Computed values

compound; case; theory; remark; result
rs-AlN with 8.33 cation% B and 8.33 cation% Y; fully relaxed Al₄₀B₄Y₄N₄₈ supercell, one special quasi-random structure; r²SCAN+rVV10; -; cell volume per cation 17.89 Å3
polar Pca2₁ HfO₂ containing Gd on 12.5% of cation sites together with compensating O-site vacancies on 3.12% of O sites; (001) film with ε_xx = ε_yy = 0% in the film plane, one Hf₂₈Gd₄O₆₂ SQS supercell, all polar units switched together via the tetragonal phase; r²SCAN+rVV10; 4f levels left out; "average volume per cation in the transition-state structure 33.97 Å3; calculated VBM–CBM gap (at the transition state) 4.44 eV"
wurtzite AlN with 4.17% Sr and 4.17% Ti on the cation sublattice; fully relaxed, one Al₄₄Sr₂Ti₂N₄₈ SQS, lowest unconstrained polarization switching pathway found for 48 f.u.; r²SCAN+rVV10; -; "average volume per cation in the transition-state structure 21.91 Å3; axial ratio c/a of the saddle-point configuration 1.602; calculated VBM–CBM gap (at the transition state) 2.49 eV"
polar Pca2₁ ZrO₂ with anion-site N at 3.12% and charge-compensating O vacancies at 1.56% of the O sites; Zr₃₂O₆₁N₂ supercell of a (001) film at +2% biaxial strain, uniform switching path through the tetragonal structure; r²SCAN+rVV10; the tetragonal structure is distorted; "average volume per cation in the transition-state structure 35.23 Å3; calculated VBM–CBM gap (at the transition state) 3.64 eV"